Computed values

## trigonal Al2CaMgZn2 (P-3m1), using the BaMgZn2Al2 cell parameters
PBEsol+D3(BJ) results
electronic density of states near the Fermi level (within about 0.2 eV): 0.407 states/eV per atom

## tetragonal GaGeV4 (P4/mmm)
LDA results
electronic density of states near the Fermi level (within about 0.2 eV): 0.794 states/eV per atom

## BSi2Sb (I-42d)
optB88-vdW results
electronic density of states near the Fermi level (within about 0.2 eV): 0.060 states/eV per atom

## orthorhombic Co2HfZnZr (Imm2), uniaxially strained by +0.75% along [010]
revTPSS results
electronic density of states near the Fermi level (within about 0.2 eV): 0.897 states/eV per atom

## tetragonal Au2Mo3 (I4/mmm)
mBEEF results
electronic density of states near the Fermi level (within about 0.2 eV): 0.648 states/eV per atom

## hcp Al (P63/mmc), +1.6% uniaxial strain along [0001], other dimensions held
vdW-DF3-opt1 results
electronic density of states near the Fermi level (within about 0.2 eV): 0.415 states/eV per atom
average v_F: 15.46 10⁵ m/s
longitudinal stress in uniaxial tension (+) or compression (−): 1.338 GPa

## niobium gallium carbide MAX phase (P6_3/mmc), +1.5% biaxial strain parallel to (0001), zero out-of-plane strain
r2SCAN+D3(BJ)-ATM+SOC results
electronic density of states near the Fermi level (within about 0.2 eV): 0.436 states/eV per atom
strain-induced change in total energy: 8.457 meV/atom
direction-averaged in-plane stress σ_ip (positive for tension): 5.959 GPa

## tetragonal SnZr3 (I4/mmm)
LDA results
electronic density of states near the Fermi level (within about 0.2 eV): 1.061 states/eV per atom
average v_F: 3.270 10⁵ m/s

## ScZrRuPt (F-43m), +2% biaxial strain in the (001) plane
LDA (VWN) results
electronic density of states near the Fermi level (within about 0.2 eV): 0.646 states/eV per atom
average v_F: 4.779 10⁵ m/s

## hexagonal hafnium diboride, +2.25% equibiaxial strain in (10-10)
r2SCAN+D3(BJ)+SOC results
electronic density of states near the Fermi level (within about 0.2 eV): 0.093 states/eV per atom
strain-induced change in total energy: 19.00 meV/atom
direction-averaged in-plane stress σ_ip (positive for tension): 13.27 GPa

## trigonal Ce2O2Se (cerium oxyselenide) (P-3m1)
SOGGA results
electronic density of states near the Fermi level (within about 0.2 eV): 2.174 states/eV per atom
degree of spin polarisation around E_F: 83.72 %
max. atomic spin moment m_s: 0.842 Bohr magnetons

## tetragonal Ag5MgSr (I-4m2)
HSE06 results
electronic density of states near the Fermi level (within about 0.2 eV): 0.362 states/eV per atom
Hill shear modulus: 19.30 GPa
Young's modulus E in the Hill approximation: 51.97 GPa
C11: 78.63 GPa
C12: 57.69 GPa
C13: 32.94 GPa

## AuGeAs2 (C2/m), at 5 GPa
HSE06 results
electronic density of states near the Fermi level (within about 0.2 eV): 0.256 states/eV per atom
average v_F: 10.61 10⁵ m/s

## tetragonal GaTa2 (I4/mmm)
PBEsol results
electronic density of states near the Fermi level (within about 0.2 eV): 0.783 states/eV per atom
average v_F: 3.231 10⁵ m/s
Drude ħω_p (rms average over x, y and z): 3.898 eV
bare in-plane plasma frequency ω_p,ab: 3.583 eV
Drude plasma frequency for light polarized along c: 4.461 eV
directionally averaged resistivity–mean free path product: 12.19 10⁻¹⁶ Ω m²

## Co7Al (Fm-3m)
rMS-RPBEl results
electronic density of states near the Fermi level (within about 0.2 eV): 0.631 states/eV per atom
degree of spin polarisation around E_F: -35.34 %
max. atomic spin moment m_s: 1.638 Bohr magnetons

## trigonal barium silicide, +1.8% shear, axes [0001] and [1-100]
LDA results
electronic density of states near the Fermi level (within about 0.2 eV): 0.370 states/eV per atom
average v_F: 5.747 10⁵ m/s
strain-induced change in total energy: 1.364 meV/atom
shearing stress (τ): 1.014 GPa

## hexagonal CuSnTi (P6_3mc)
r2SCAN results
electronic density of states near the Fermi level (within about 0.2 eV): 0.494 states/eV per atom
Drude ħω_p (rms average over x, y and z): 2.619 eV
bare in-plane plasma frequency ω_p,ab: 1.580 eV
Drude plasma frequency for light polarized along c: 3.949 eV
directionally averaged resistivity–mean free path product: 23.64 10⁻¹⁶ Ω m²
ab-plane ρ × λ: 59.71 10⁻¹⁶ Ω m²

## rhombohedral BiGa3Te6 (R3m)
r2SCAN+rVV10 results
electronic density of states near the Fermi level (within about 0.2 eV): 0.310 states/eV per atom

## InGa3P2Sb2 (Pm)
HSE06 results
electronic density of states near the Fermi level (within about 0.2 eV): 0.009 states/eV per atom

## orthorhombic CSi9 (Imm2)
PBEsol results
electronic density of states near the Fermi level (within about 0.2 eV): 0.040 states/eV per atom
Hill shear modulus: 68.79 GPa
Young's modulus E in the Hill approximation: 169.1 GPa
Poisson's ratio (Voigt–Reuss–Hill average): 0.229
H_V (empirical estimate): 10.39 GPa
polycrystalline P-wave velocity: 8.875 km/s

## cubic TiP (titanium monophosphide) (Fm-3m), using the AlP cell parameters
LDA results
electronic density of states near the Fermi level (within about 0.2 eV): 0.709 states/eV per atom
average v_F: 4.797 10⁵ m/s

## tetragonal Pt2ScZn (I4/mmm), uniaxially strained by -0.75% along [100]
LDA results
electronic density of states near the Fermi level (within about 0.2 eV): 0.283 states/eV per atom
average v_F: 7.478 10⁵ m/s
strain-induced change in total energy: 0.420 meV/atom
longitudinal stress in uniaxial tension (+) or compression (−): -1.102 GPa

## hexagonal Au2HgScSi2 (P-6m2)
WC results
electronic density of states near the Fermi level (within about 0.2 eV): 0.313 states/eV per atom

## orthorhombic AgGa2Ge5 (Fmmm)
LDA (VWN) results
electronic density of states near the Fermi level (within about 0.2 eV): 0.382 states/eV per atom

## hexagonal LaPtZn (P6_3/mmc)
r2SCAN results
remark: doubtful
electronic density of states near the Fermi level (within about 0.2 eV): 0.612 states/eV per atom

## tetragonal AuIr2Y3 (P4/mmm)
HSE06 results
electronic density of states near the Fermi level (within about 0.2 eV): 0.263 states/eV per atom

## orthorhombic CHf3O2 (Immm), +1% equibiaxial strain in (001)
vdW-DF-cx results
electronic density of states near the Fermi level (within about 0.2 eV): 0.317 states/eV per atom

## orthorhombic InMgZr2 (Pmmm), using the Zr2ZnIn cell parameters
LAK results
electronic density of states near the Fermi level (within about 0.2 eV): 0.697 states/eV per atom
average v_F: 3.201 10⁵ m/s

## LaAl2Si2 (P-3m1), +1% biaxial strain in the (0001) plane
r2SCAN-L results
electronic density of states near the Fermi level (within about 0.2 eV): 0.382 states/eV per atom
strain-induced change in total energy: 1.231 meV/atom
direction-averaged in-plane stress σ_ip (positive for tension): 1.184 GPa

## orthorhombic Pd5Ta (Cmmm)
LDA results
electronic density of states near the Fermi level (within about 0.2 eV): 0.533 states/eV per atom

## tetragonal Ta4TiW (P4/mmm)
MS-PBEl results
electronic density of states near the Fermi level (within about 0.2 eV): 1.440 states/eV per atom

## rhombohedral B2Ga3P3Sb2 (R3m), +1% biaxial strain parallel to (0001), zero out-of-plane strain
PBEsol results
electronic density of states near the Fermi level (within about 0.2 eV): 0.119 states/eV per atom
strain-induced change in total energy: 2.202 meV/atom
direction-averaged in-plane stress σ_ip (positive for tension): 1.736 GPa